The reaction La* + 3 Cl* + 3 Htfac(g) → La vacancy + La(tfac)3(g) + 3 HCl(g) (tfac = trifluoroacetylacetonate) at a top La atom (originally bonded to 8 Cl) on LaCl₃(101̄0) (1.96 nm² cell) was studied in RPBE//r²SCAN+rVV10 (remark: r2SCAN+rVV10 missed its lab check on which materials etch), where its total reaction energy per atom removed equals 1.68 eV.